DFT results

formula  case  method  remark  result
hydroxylated α-quartz SiO₂(0001) surface with a geminal silanol density of 9.7 OH/nm²  etch step (*O)2SiF2 + H2O(g) → (*O)SiF2(OH) + *OH (H2O breaking the Si-O back bond), 1.44 nm² cell  rev-vdW-DF2//r2SCAN+rVV10  not checked against measurements  ΔE_ads before reaction (negative if bound) -0.66 eV; energy of the product relative to the separated reactants -0.26 eV
Si(100)-(2×1), with one H on each dimer atom  etch step (*Si)2(*SiH)Si(OCH3) + H2O(g) → (*Si)2Si(OCH3)(OH) + *SiH2 (H2O breaking the Si-Si dimer bond), 1.18 nm² cell  HSE06-D3(BJ)//r2SCAN+rVV10 with a ωB97M-V cluster correction  not checked against measurements  ΔE_ads prior to reaction (< 0 when bound) -0.32 eV; energy change on forming the product from the separated reactants -1.12 eV